Simulation summary

We ran PBEsol ΔSCF on r2SCAN+rVV10 geometries on a surface Hf atom (bonded to 6 O and H, and to Si of the adsorbate; 1.6 Å below the adsorbate-free surface's top heavy atom) beside intact adsorbed SiH2 on a-HfO2 with OH coverage of 6.7 nm⁻² (areal coverage of 0.84 per square nanometer) (remark: its lab check passed, but had no case like this; one small patch, and a learned potential made the glass; at best metastable, as a reacted form is lower; a bond of the surface opens; less sure for a transition metal in a compound) and found that its core-level Hf 4f7/2 binding-energy shift (relative to the substrate's own line) is -0.41 eV.